Mo1 Nb1 Se8 W2 in Pmm2, No. 25, chlorine on the selenium site (ClSe) (next to 2 Mo and 1 W), 1 in 16 by PBE+D3(BJ) → lattice parameter along the a axis 3.307 angstrom, b-axis lattice constant 12.50 angstrom, c lattice constant 5.728 angstrom, mean distance between the dopant and its 3 nearest neighbours 2.472 angstrom, relative change in volume per atom -1.702 %
3R-MoSe2 in R3m, S substituting for Se (site 2 of 2), 1 in 24 by rev-vdW-DF2 → substitution energy -0.5 eV
Lu1 Y1 Zn17 in R3m, No. 160 by LAK → electronic density of states near the Fermi level (within about 0.4 eV) 0.214 states/eV per atom
Ta2O5 in Cmmm, (010) surface, 19.4 Å film by PBE0@PBE → electron affinity (EA) 3.7 eV [measured: Ta2O5 (phase not stated): electron affinity 3.3 eV]
LiBiCl2Br2 in Cmmm, sheet, 5 layers by r2SCAN+rVV10 → energy of cleavage 0.2 J/m^2
cubic AlAs(110), 10.1 Å film by PBEsol+D3 → specific surface energy 1.0 J/m^2
ZrAsPS6 in Pm by PBE → mean nearest-neighbour (NN) distance of phosphorus for a coordination number of 4 2.135 angstrom, mean nearest-neighbour (NN) distance of arsenic for a coordination number of 4 2.252 angstrom
rock-salt PbTe(001), 16.4 Å film by PBE → calculated bandgap energy 0.9 eV [measured: bulk PbTe (cubic, Fm-3m): band gap 0.31 eV (298 K)]
Ga2 In1 P3 in P63mc, No. 186, neutral gallium-on-phosphorus antisite (GaP) (next to 4 Ga), 36-atom cell, from the pure elements by PBEsol → E_f 2.3 eV
LuSc2F9 in Cmmm by PBEsol (remark: doubtful) → calculated largest energy gap near the Fermi level 5.582 eV, calculated energy separation between the highest filled and lowest empty states 5.582 eV
Se1 Te1 W1 in P63mc, No. 186 by HSE03 → calculated smallest direct gap 1.552 eV
Al2 As3 In2 Sb1 in Pmm2, No. 25 by PET-MAD-S 1.6 (machine-learned potential) → shear sound speed (polycrystalline) 2.451 km/s, elastic Debye temperature θ_D 271.0 K